compound & system & theory & remark & energy change on moving the solute from a substitutional site in bulk Rh to the segregation site [eV] \\
\hline
Si solute at the Σ9(114)[11̄0] STGB in fcc Rh & substituted for the most compressed Rh atom, one solute atom per 1.23 nm² of grain boundary & r2SCAN meta-GGA & this method missed its lab check & -0.32 \\